[band alignment (HSE06, as a correction to r2SCAN)] Sr4La2Bi2Zn3NiTa4O24 (P-1), (010) surface, against: InP: HSE06 conduction band offset relative to InP = 3.55 eV, HSE06 hole injection barrier from InP = -0.21 eV, limiting band-offset barrier for carriers from InP at the most stable face (HSE06) = -0.21 eV
[band alignment (HSE06, as a correction to r2SCAN)] BaLa6O4(PO4)4 (-211) surface (#2), against: InP: HSE06 conduction band offset relative to InP = 3.45 eV, HSE06 hole injection barrier from InP = 1.85 eV, limiting band-offset barrier for carriers from InP at the most stable face (HSE06) = 1.85 eV